Simulation summary

| Compound | Symmetry | Case | Functional | Remark | Result |
|---|---|---|---|---|---|
| cubic AlSc | Pm-3m, No. 221 | substrate-free layer, 3.02 nm thick, parallel to the (111) plane, atomic layers: 31, termination: Al on both faces | PBEsol on rescaled r2SCAN geometries | - | density of states at the Fermi level 0.431 states/(eV atom) |
| tetragonal TiAl₃ | I4/mmm, No. 139 | free-standing [001] NW (diameter 0.43 nm), D0₂₂ structure, 8 atoms per repeat, Al₆Ti₂ | PBEsol on rescaled r2SCAN geometries | partly reconstructed from the ideal cut | density of states at the Fermi level 0.556 states/(eV atom) |
| cubic ScAl₃ | Pm-3m, No. 221 | substrate-free layer, 3.07 nm thick, parallel to the (111) plane, 13-atomic-layer slab, ordered O adsorption on the top side at a coverage of 3.5 × 10¹⁴ atoms/cm² | PBEsol on rescaled r2SCAN geometries | - | density of states at the Fermi level (per atom of the conductor) 0.337 states/(eV atom) |
| tetragonal Al₂Cu | I4/mcm, No. 140 | Zn randomly substituted for Al, 24.8 defects per 100 lattice sites, i.e. 37% of the Al sublattice | LDA on PBEsol geometries | - | density of states at the Fermi level 0.34 states/(eV atom) |
| tetragonal Al₃Os₂ | I4/mmm, No. 139 | substrate-free layer, 1.27 nm thick, parallel to the (101) plane, 21-layer slab, Al-terminated on both sides, outermost Al–Al interlayer spacing 0.59 Å before relaxation | r²SCAN | magnetic here, unlike the bulk, perhaps spuriously; functionals differ widely on its moments | density of states at the Fermi level 0.295 states/(eV atom) |
| Au | Fm-3m | free-standing 0.71 nm thick (111) film, 3 atomic layers, with 6.8 F atoms/nm² adsorbed in an ordered layer on the top face | r²SCAN | - | density of states at the Fermi level (per atom of the conductor) 0.270 states/(eV atom) |
| amorphous Rh₃₅Ti₆₅ (a-Rh₃₅Ti₆₅) | - | quenched from the melt | r2SCAN on PBEsol geometries | a learned potential made the glass | density of states at the Fermi level 1.0 states/(eV atom) |
| orthorhombic NiSi | Pnma, No. 62 | Mo randomly substituted for Ni, 6.2 defects per 100 lattice sites, i.e. 12% of the Ni sublattice | GGA-PBEsol | a cell changed shape, which a film might not allow | density of states at the Fermi level 0.33 states/(eV atom) |
| cubic ScAl₂ | Fd-3m, No. 227 | substrate-free layer, 1.16 nm thick, parallel to the (110) plane, atomic layers: 9, termination: Al on both faces | PBEsol on rescaled r2SCAN geometries | - | density of states at the Fermi level 0.666 states/(eV atom) |
| hexagonal WC | P-6m2, No. 187 | substrate-free layer, 0.71 nm thick, parallel to the (0001) plane, thickness 5 atomic layers, two W-terminated surfaces, plus an ordered top-side Cl adlayer, areal density 6.8 at./nm² | r²SCAN | - | density of states at the Fermi level (per atom of the conductor) 0.484 states/(eV atom) |
| hexagonal Re | P6₃/mmc, No. 194 | free-standing [2-1-10] NW (diameter 1.25 nm), 23-atom repeat unit | RPBE on rescaled r2SCAN geometries | - | density of states at the Fermi level 1.02 states/(eV atom) |
| cubic AlCo | Pm-3m, No. 221 | Al randomly substituted for Co, defect site fraction 11.8/100 overall, 24% on Co sites, spin-polarized with FM initial guess | GGA-PBEsol | - | density of states at the Fermi level 0.46 states/(eV atom) |
| TiSi2 | Fddd | randomly placed W atoms on Ti sites, 2.9 per 100 lattice sites, or 9% of the Ti sites | GGA-PBEsol | - | density of states at the Fermi level 0.30 states/(eV atom) |
| trigonal Al₃Ni₂ | P-3m1, No. 164 | free-standing [2-1-10] NW (diameter 0.66 nm), wire stoichiometry Al₆Ni₄, 10 atoms in the 1D unit cell | PBEsol on rescaled r2SCAN geometries | - | density of states at the Fermi level 0.703 states/(eV atom) |
| cubic AlNi₃ | Pm-3m, No. 221 | Al randomly substituted for Ni, defect site fraction 5.8/100 overall, 8% on Ni sites, spin-polarized with FM initial guess | GGA-PBEsol | any ferromagnetism of this host is weak, and may not be real | density of states at the Fermi level 0.72 states/(eV atom) |
| trigonal Al₃Cu₂ | P-3m1, No. 164 | Al randomly substituted for Cu, 6.0 defects per 100 lattice sites, i.e. 15% of the Cu sublattice | LDA on PBEsol geometries | a cell changed shape, which a film might not allow; it may no longer have this structure | density of states at the Fermi level 0.30 states/(eV atom) |